First-principles data

compound  space group  system  theory  remark  result
BaNiO3  P63mc  rhenium-on-nickel substitution (Re_Ni), on 1 of 6 sublattice sites  r²SCAN  -  net spin magnetisation per cell 2.999 Bohr magnetons; max. atomic spin moment ms 1.272 Bohr magnetons
cubic CaSiO3 perovskite  Pm-3m  Rh substituting for Ca, 1 in 8  GGA-PBEsol  -  net spin magnetisation per cell 3 Bohr magnetons; max. atomic spin moment ms 2.159 Bohr magnetons
MgZn7O8  R3m  Cu substituting for Zn (site 1 of 7), 1 in 21  PBEsol+U  -  net spin magnetisation per cell 1 Bohr magnetons; max. atomic spin moment ms 0.676 Bohr magnetons
Rb2N3I  P4/mbm  Se substituting for I, 1 in 8  r2SCAN+D3(BJ)-ATM  -  net spin magnetisation per cell 1 Bohr magnetons; max. atomic spin moment ms 0.836 Bohr magnetons
MgO2  Pa-3  platinum-on-magnesium substitution (Pt_Mg), Pt doping level: 25%  PBEsol+SOC  -  net spin magnetisation per cell 2.03 Bohr magnetons; max. atomic spin moment ms 0.277 Bohr magnetons; max. abs. orbital moment on a single atom 0.081 Bohr magnetons
InGa2TeSe2  P3m1  phosphorus-on-tellurium substitution (P_Te) (site 2 of 2), on 1 of 8 sublattice sites  r²SCAN  doubtful: the moment doesn't fit the electron count, so bands are partly filled on this k-mesh  net spin magnetisation per cell 0.567 Bohr magnetons; max. atomic spin moment ms 0.084 Bohr magnetons
HfSn4SSe9  -  Cl substituting for Se (site 2 of 9) in a sheet, 1 in 18  GGA-PBEsol  doubtful  net spin magnetisation per cell 0.313 Bohr magnetons; max. atomic spin moment ms 0.021 Bohr magnetons
ZrTi2N3  P-3m1  manganese-on-titanium substitution (Mn_Ti) (site 1 of 2), Mn doping level: 8.33%  HISS  -  net spin magnetisation per cell 3.719 Bohr magnetons; max. atomic spin moment ms 4.027 Bohr magnetons